## triclinic ordered HgIn₀.₅Al₀.₅I₂ in No. 1, +0.75% biaxial strain in the (001) plane
r2SCAN meta-GGA results
elastic strain energy: 0.287 meV/atom
average in-plane stress (tensile positive): 0.176 GPa

## ScGaN2 in P3m1, -1.5% uniaxial strain along [1-100]
DFT (PBEsol) results
elastic strain energy: 1.662 meV/atom
uniaxial stress σ (positive in tension): -2.615 GPa

## trigonal Ni₂LaMgP₂ in No. 164, -0.5% biaxial strain in the (11-20) plane
MACE-MPA-0 (machine-learned potential) results
elastic strain energy: 0.431 meV/atom
average in-plane stress (tensile positive): -0.841 GPa

## Mg3Cd3Se2Te4 in P3m1, +1% biaxial strain in the (0001) plane, other dimensions held
DFT-LDA results
elastic strain energy: 1.894 meV/atom
average in-plane stress (tensile positive): 0.963 GPa